Computed values

1. bare TiN(100), reaction [C6H5N]H* + MoCp2H2 → [C6H5N]MoH(C5H5)2* + H2 (MoCp2H2 = bis(cyclopentadienyl)dihydridomolybdenum) at a full inhibitor layer of aniline (bound by aniline → C6H6N* + ½ H2; 4.5 per nm²), less one molecule per cell,, 1.78 nm² cell: r²SCAN+rVV10 (remark: a spectator ligand has slipped on or left its metal; an unconfirmed saddle) r‡(H–H) of the reacting pair 0.93 Å, transition-state Mo–N distance (reacting atoms) 2.26 Å, transition-state N–H distance (reacting atoms) 1.48 Å, transition-state Mo–H distance (reacting atoms) 1.83 Å